First-principles data

A15 Nb3Ga in Pm-3n, No. 223 | WC (remark: doubtful: it includes the strain energy of another functional's geometry) | enthalpy of formation: -0.18 eV atom⁻¹
YAl4N5 in R-3m, No. 166 | PBE (remark: doubtful: it includes the strain energy of another functional's geometry) | enthalpy of formation: -1.15 eV atom⁻¹
NbGeCSi in P3m1, No. 156 | PET-OMAD-S (machine-learned potential) | enthalpy of formation: 0.14 eV atom⁻¹
LuYHg6 in R-3m | rVV10 (remark: doubtful: it includes the strain energy of another functional's geometry) | enthalpy of formation: -0.21 eV atom⁻¹
CdHg4S5 in Imm2, No. 44 | r2SCAN | enthalpy of formation: -0.31 eV atom⁻¹
Sn4GePb7 in Cm, No. 8 | LDA (remark: doubtful: it includes the strain energy of another functional's geometry) | enthalpy of formation: 0.22 eV atom⁻¹
In3Al2Sb5 in C2, No. 5 | MACE-MPA-0 (machine-learned potential) | enthalpy of formation: -0.14 eV atom⁻¹
Pt2IrNiSi4 in Pm, No. 6 | MACE-MPA-0 (machine-learned potential) | enthalpy of formation: -0.64 eV atom⁻¹
Si6Ge5Sn in P3m1, No. 156 | SCAN (remark: doubtful: it includes the strain energy of another functional's geometry) | enthalpy of formation: 0.07 eV atom⁻¹
Tl5Ga3 in C2/m, No. 12 | PBEsol | enthalpy of formation: 0.12 eV atom⁻¹
ScInAl2O6 in R3, No. 146 | PBEsol | enthalpy of formation: -2.82 eV atom⁻¹
Ir3Pb in Pm-3m, No. 221 | rev-vdW-DF2 | enthalpy of formation: 0.68 eV atom⁻¹
CuCo5Te8 in F-43m | rSCAN (remark: doubtful: it includes the strain energy of another functional's geometry) | enthalpy of formation: -0.12 eV atom⁻¹
BaSnPCl in R3m, No. 160 | PBEsol | enthalpy of formation: -1.15 eV atom⁻¹
Sr2SbNbO6 in Pmm2 | PBE | enthalpy of formation: -2.40 eV atom⁻¹
PdNiPt2O6 in Cmmm, No. 65 | PBE+U | enthalpy of formation: -1.03 eV atom⁻¹